## Rb3ICl2F6 (No. 12)
vdW-DF2 results
remark: doubtful: it relaxed to a cell whose proportions differ from the given one's by over 8%
energy of mixing from RbClF2 and RbIF2 in the R-3m structure: 1.116 meV/atom